DFT results

Formula; Case; Functional; Remark; Energy change on segregation from an interstitial site in bulk NiSi2 (negative if energetically favourable) [eV]
interstitial B at the coincidence interface of Si-terminated NiSi2(111) with Ta-terminated WC-type TaN(0001); most stable interstitial site that displaces no host atom, one solute atom per 0.88 nm², matched at 7:12 surface cells, rotated by 10.9°, TaN strained by -1% and -1%; DFT (r2SCAN); "not checked against measurements; an idealized interface, with no sites tried inside the TaN"; -3.32